DFT results

compound  case  method  remark  interatomic distance of the Cl-Si bond (adsorbate to substrate) [Å]  height along the surface normal, measured from the adsorbate-free slab's topmost heavy atom [Å]
bare β-Si3N4 (10-10) surface  Cl atom (bonded to Si of the surface; one of 2 alike) of reacted SiCl4 (split into Cl2Si (on N) and 2 × Cl (on Si)), adsorbed at an areal density of 0.76/nm²  r2SCAN+rVV10  other products may be lower  2.04  2.5